First-principles data

Crystal	Space group	Case	Theory	Remark	Result
Bi2MgO6	P42/mnm	-	r2SCAN	-	ε$_{elec}$ from r2SCAN 5.68
C15 SrIr$_{2}$	-	-	r2SCAN	-	volume per atom 19.0 Å³/atom
Cu$_{2}$ZrSe$_{3}$	C2/m	-	r2SCAN+rVV10	-	net spin moment 0.00 μB/atom
Na6Ni3MnSb2O12	P2	-	r2SCAN+U	the magnetic order is undecided	net spin moment 0.12 μB/atom
CaAs$_{2}$P(10$\bar{1}$) surface	P$\bar{1}$	-	r2SCAN+rVV10	-	E$_{surf}$ 0.81 J m⁻²
ordered Mg$_{0.5}$Cd$_{0.5}$S	I$\bar{4}$2d	-	r2SCAN+rVV10	-	E$_{f}$ -1.21 eV per atom
Bi3In5O12	Ia-3d	-	r2SCAN	-	volume per atom 14.5 Å³/atom
zinc-blende cadmium(II) selenide	F$\bar{4}$3m	H interstitial	a hydrogen-like model (on r2SCAN's band mass)	a hydrogen-like estimate	donor ionisation energy (E$_{C}$ − E$_{D}$) 0.01 eV; deepest defect level measured from the nearest band edge 0.01 eV
Y4GeS3	R-3m	(01-15) surface	r2SCAN	-	E$_{surf}$ 0.90 J m⁻²
Na$_{2}$Mg$_{3}$F$_{8}$(100) surface	C2/m	-	r2SCAN+rVV10	-	electron affinity χ from a semilocal functional -0.42 eV; ionization potential (semilocal DFT) 7.22 eV
CaTiO3	Amm2	-	HSE06	-	net spin moment 0.00 μB/atom
Sc$_{3}$MgIn$_{4}$	P4/mmm	-	r2SCAN	-	bulk modulus B$_{0}$ 68 GPa
Na$_{3}$GeTaSi$_{3}$O$_{12}$	Cc	-	HSE06	-	calculated E$_{g}$ (direct) 5.72 eV; volumetric mass density 4.08 g/cc; decomposition energy (negative if stable) 44 meV per atom
MoAlGe	P3$_{2}$12	-	r2SCAN	-	E$_{f}$ -0.27 eV per atom
AuI	P42/ncm	-	HSE06	-	calculated E$_{gap}$ 2.37 eV
monoclinic nickel copper boride Ni2CuB(10-1) surface	C2/m	no spin	RPBE	-	electron work function 4.71 eV